Simulation summary

We ran r2SCAN+rVV10 on the reaction O-H* + MoO2Cl2 → O-MoO2Cl* + HCl at a full inhibitor layer of (diethylamino)trimethylsilane (bound by SiMe3(NEt2) + H* → SiC3H9* + C4H11N; 2.8 per nm²), less one molecule per cell, on amorphous SiO2 with 4.1 OH per nm² (1.45 nm² cell) (remark: one patch of a glass that a learned potential made; the slab has a lower form) and found that its partial charge of the reacting O atom at the transition state from Bader analysis is -1.40 e, its partial charge of the reacting H atom at the transition state from Bader analysis is 0.52 e, its partial charge of the reacting Mo atom at the transition state from Bader analysis is 2.56 e and its partial charge of the reacting Cl atom at the transition state from Bader analysis is -0.57 e. We ran r2SCAN+rVV10 on the reaction O-H* + MoCl5 → O-MoCl4* + HCl at a full inhibitor layer of (dimethylamino)dimethyl(octyl)silane (bound by SiMe2(nOct)(NMe2) + H* → SiC10H23* + C2H7N; 2.7 per nm²), less one molecule per cell, on amorphous Al2O3 with 7.2 OH/nm² (1.11 nm² cell) (remark: energies may be too low, as the slab itself rearranged; one patch of a glass that a learned potential made; the slab has a lower form) and found that its partial charge of the reacting O atom at the transition state from Bader analysis is -1.26 e, its partial charge of the reacting H atom at the transition state from Bader analysis is 0.49 e, its partial charge of the reacting Mo atom at the transition state from Bader analysis is 2.20 e and its partial charge of the reacting Cl atom at the transition state from Bader analysis is -0.50 e. We ran r2SCAN+rVV10 on the reaction [C5H13O2Si]* + Ru(tmm)(CO)3 → [C5H13O2Si]Ru(tmm)(CO)2* + CO (Ru(tmm)(CO)3 = tricarbonyl(trimethylenemethane)ruthenium) at a full inhibitor layer of trimethoxy(propyl)silane (bound by Si(nPr)(OMe)3 + H* → SiC5H13O2* + CH4O; 2.5 per nm²) on amorphous HfO2 with 6.7 OH/nm² (1.19 nm² cell) (remark: one patch of a glass that a learned potential made) and found that its partial charge of the reacting O atom at the transition state from Bader analysis is -1.39 e, its partial charge of the reacting Ru atom at the transition state from Bader analysis is 0.88 e and its partial charge of the reacting C atom at the transition state from Bader analysis is 1.14 e. We ran r2SCAN+rVV10 on the reaction RuO4 → RuO3* + O* at a full inhibitor layer of iodoethane (bound by EtI → C2H4* + I* + ½ H2; 2.5 per nm²), less one molecule per cell, on bare (0001) face of ruthenium (1.57 nm² cell) and found that its partial charge of the reacting O atom at the transition state from Bader analysis is -0.95 e.